Computed values

Sb4S3Te3 (Cm), sheet, 2 layers by PBE+D3(BJ) => valence band maximum below the vacuum level 4.9 eV
Pb3S2Se (P-3m1), (11-20) surface, 4.2 Å film by PBE => valence band maximum below the vacuum level 4.8 eV
GaAl₂N₃ (Cmc2₁, no. 36), (100)-oriented surface, slab thickness = 14.1 Å by HSE06@PBE => valence band maximum below the vacuum level 6.8 eV
Ga₄TeSeS₂, nanosheet by HSE06@PBE (remark: doubtful) => valence band maximum below the vacuum level 6.0 eV
SiO₂ (Cc, no. 9), (010)-oriented surface, slab thickness = 13.1 Å by HSE06@PBE => valence band maximum below the vacuum level 7.7 eV; vs expt.: SiO2 (amorphous): ionisation energy 9.4 eV
Mo3Se5Te (Cm), sheet, 2 layers by r2SCAN (remark: doubtful) => valence band maximum below the vacuum level 4.9 eV
LiSiNO (Pca21), (100) surface, 10.5 Å film by HSE06@PBE => valence band maximum below the vacuum level 7.0 eV
YScAlN₃ (P3m1, no. 156), (112̄0)-oriented surface, slab thickness = 4.8 Å by r2SCAN => valence band maximum below the vacuum level 3.5 eV
AlGa3Te2Se2, sheet by PBEsol (remark: doubtful) => valence band maximum below the vacuum level 5.2 eV
WMoS₃Te (Pm, no. 6), nanosheet, number of layers: 2 by LDA (remark: doubtful) => valence band maximum below the vacuum level 6.1 eV
HfS₂, nanosheet by PBEsol => valence band maximum below the vacuum level 6.3 eV
AgBiS₂ (R3̄m, no. 166), (112̄0)-oriented surface, slab thickness = 8.1 Å by PW91 => valence band maximum below the vacuum level 4.8 eV